First-principles data

We ran r2SCAN+rVV10 on the reaction [C4H9S]* + HfI4 → I* + [C4H9S]HfI3 at a full inhibitor layer of butanethiol (bound by BuSH → C4H9S* + ½ H2; 5.7 per nm²) on clean Ru(0001) (simulation cell cross-section 1.57 nm²) (remark: an inhibitor lifts off the surface, over an unknown barrier; includes a rearrangement of the surface) and found that its partial charge of the reacting Ru atom at the transition state from Bader analysis is 0.11 e, its partial charge of the reacting S atom at the transition state from Bader analysis is -0.54 e, its partial charge of the reacting Hf atom at the transition state from Bader analysis is 2.00 e and its partial charge of the reacting I atom at the transition state from Bader analysis is -0.42 e.